First-principles data

MnScO₃ [Cc, #9] by DFT (r2SCAN) => enthalpy of formation -2.9 eV per atom
Ni₅Co₃O₁₀ [Cm, #8] by r²SCAN+U => enthalpy of formation -1.1 eV per atom
NaEuIrH₆ [F-43m, #216] by DFT (r2SCAN) => enthalpy of formation -0.6 eV per atom
MnOsF₆ [R-3, #148] by DFT (r2SCAN) => enthalpy of formation -2.3 eV per atom
Cd₂SnSe₄ [P1, #1] by r²SCAN+rVV10 => enthalpy of formation -0.6 eV per atom
Rb₂Zn₃O₄ [C2/c, #15] by hybrid DFT (HSE06) => enthalpy of formation -1.4 eV per atom
AgAuS [Cc, #9] by r²SCAN+rVV10 => enthalpy of formation -0.1 eV per atom
CsCl-type ThBi by DFT-PBE => enthalpy of formation -0.5 eV per atom
thallium(I) orthoborate [P6₃/m, #176] by DFT-PBE => enthalpy of formation -1.3 eV per atom
Li₂Ba₂BeAs₄ [Ibam, #72] by r²SCAN+rVV10 => enthalpy of formation -0.9 eV per atom
Rb3Co4O8 [P-4] by r²SCAN+U => enthalpy of formation -1.3 eV per atom
Ba2NiTeO6 [P-3m1] by r²SCAN+U => enthalpy of formation -2.1 eV per atom
DyGa₃Ge₃ [R3, #146] by DFT (r2SCAN) => enthalpy of formation -0.3 eV per atom
InTaS₂ [P2₁/m, #11] by r²SCAN+rVV10 => enthalpy of formation -0.9 eV per atom
ordered KTe₀.₅Se₁.₅ [Cc, #9] by r²SCAN+rVV10 => enthalpy of formation -0.8 eV per atom
ordered Sr₀.₅Ca₀.₅Br₂ [P2/m, #10] by optB86b-vdW => enthalpy of formation -2.1 eV per atom